Calculated properties

Task: estimate the r2SCAN meta-GGA result for Y2Te4O11 (#15).
Answer: formation energy -2.0 eV/atom

Task: estimate the RPA, on RPBE's structures result for the (10-14) face of ZrNbC2 (zirconium niobium carbide) (#166) (sites: 1).
Answer: adsorption energy of H in the RPA -0.02 eV, adsorption energy of OH in the RPA -0.38 eV and adsorption energy of H less that of OH in the RPA 0.36 eV

Task: estimate the HSE06 hybrid DFT result for Ba2OTe (#129).
Answer: calculated least direct gap 2.61 eV and calculated band gap with spin-orbit coupling 2.37 eV
Experiment gives Ba2OTe (P4/nmm) an optical gap of 3.0 eV (approximate value).

Q: What does r2SCAN meta-GGA give for the (111) face of Pt2NiGe (platinum nickel germanide) (#69) (spin polarisation off)?
A: The surface energy is 1.5 J/m2.

Task: estimate the r2SCAN meta-GGA result for CaRh intermetallic (#221).
Answer: root-mean-square Fermi velocity 7.42 10⁵ m/s, plasma frequency along a 6.31 eV, plasma frequency along b 6.31 eV and plasma frequency along c 6.31 eV

Q: What does r2SCAN meta-GGA give for a (100)-oriented ordered AlAs0.5P0.5 surface (#115)?
A: The surface energy is 0.9 J/m2.

Q: What does the study of doping limits (r2SCAN, against HSE06's band edges) give for ordered Hg0.5Cd0.5Te (#160)?
A: The n-type doping limit below the conduction-band bottom is -0.60 eV and the p-type doping limit above the valence-band top is -0.22 eV.

Q: What does r2SCAN meta-GGA give for the (10-14) surface of La2ZnNiO6 (R-3) (remark: on (10−14), C next to Ni, H to Ni and O)?
A: The barrier to splitting gaseous CH4 in r2SCAN is 0.60 eV, the barrier to splitting adsorbed CH4 in r2SCAN is 0.75 eV and the transition-state energy for splitting CH4 in r2SCAN is 0.60 eV.

Q: What does the study of doping limits (r2SCAN, against HSE06's band edges) give for ordered Sc2Se2.5S0.5 (#12)?
A: The n-type doping limit below the conduction-band bottom is -0.88 eV and the p-type doping limit above the valence-band top is 0.24 eV.

Task: estimate the r2SCAN+rVV10 result for a (230)-oriented ordered Mg0.25Cd0.75S surface (#31).
Answer: surface energy 0.6 J/m2

Task: estimate the r2SCAN meta-GGA result for CaV4O9 (calcium vanadium oxide) (#85).
Answer: density 3.74 g/cm³, energy above competing phases 20 meV/atom and cohesive energy 6.09 eV/atom

Task: estimate the HSE06 hybrid DFT result for Na2Re3Se6 (sodium rhenium selenide) (#15).
Answer: calculated band gap 2.0 eV

Q: What does r2SCAN+rVV10 give for ZnSO4 (#82)?
A: The formation energy is -1.6 eV/atom.
Experiment gives ZnSO4 (orthorhombic, Pnma) a formation enthalpy of -982.8 kJ/mol (298 K).

Q: What does r2SCAN meta-GGA give for the (221) face of ScCu4Al intermetallic (#65)?
A: The surface energy is 1.7 J/m2.

Q: What does r2SCAN meta-GGA give for half-Heusler ScPtSb?
A: The net magnetic moment is 0.0 μB/atom.

Task: estimate the r2SCAN meta-GGA result for the (103) face of ZrFeCo intermetallic (#74).
Answer: work function 3.9 eV

Task: estimate the r2SCAN meta-GGA result for ordered Mg0.25Zn0.75Se (#215).
Answer: electronic permittivity by r2SCAN 5.78

Task: estimate the r2SCAN meta-GGA result for Sr23BeHf4O32 (strontium beryllium hafnium oxide) (#65).
Answer: net magnetic moment 0.0 μB/atom

Task: estimate the the study of a defect (r2SCAN, against HSE06's band edges) result for Al on Ti's site in ZnTiN2 (Pna21).
Answer: defect's formation energy in mid-gap, under the growth that favours it 0.56 eV

Task: estimate the r2SCAN meta-GGA result for the (101) surface of HfMoAl (Cmcm).
Answer: work function 4.1 eV

Q: What does DD-r2SCANH with spin-orbit coupling give for Ba2HfTiO6 (Fm-3m)?
A: The calculated band gap is 4.6 eV.
In experiments on BaHf0.5Ti0.5O3 (alloy, amorphous), the optical gap is 4.6 eV (film, direct allowed transition fit, spectroscopic ellipsometry).

Q: What does r2SCANh give for VBe16Ge15As32 (#81)?
A: The density is 4.83 g/cm³ and the energy above competing phases is 24 meV/atom.

Q: What does r2SCAN meta-GGA give for the (001) face of IrAl5 intermetallic (#140)?
A: The surface energy is 1.4 J/m2.

Task: estimate the r2SCAN meta-GGA result for Zn2TeSe (R3m).
Answer: volume 26 Å³/atom

Task: estimate the the study of doping limits (r2SCAN, against HSE06's band edges) result for Cu2ZnSiTe2S2 (#5).
Answer: n-type doping limit below the conduction-band bottom 1.12 eV and p-type doping limit above the valence-band top 0.11 eV

Task: estimate the r2SCAN, against HSE06's band edges result for a nitrogen interstitial defect in Al2SiTe (#122).
Answer: defect's donor level, below the conduction-band bottom 0.82 eV, defect's acceptor level, above the valence-band top 1.06 eV and defect's deepest level, from the nearer band edge 0.77 eV

Q: What does r2SCAN meta-GGA give for Pd15WSe32 (palladium tungsten selenide) (#2)?
A: The formation energy is -0.3 eV/atom.

Task: estimate the G₀W₀@r2SCAN, before the exciton result for baddeleyite-type TaON.
Answer: calculated band gap by G0W0, before the exciton 3.04 eV

Task: estimate the r2SCAN meta-GGA result for Ti6Fe7Al17 intermetallic (#225).
Answer: density 4.45 g/cm³, cohesive energy 4.44 eV/atom and states at Fermi level 0.397 per eV per atom

Q: What does r2SCAN meta-GGA give for a (130)-oriented Ag2SnTe2S surface (#9)?
A: The surface energy is 0.2 J/m2.

Task: estimate the r2SCAN meta-GGA result for a neutral Ga vacancy in Ga2Si2O7 (P21/c).
Answer: change of the net moment by a vacancy 1 μB

Q: What does r2SCAN meta-GGA give for Ca3Ga11 intermetallic (#71)?
A: The net magnetic moment is 0.0 μB/atom.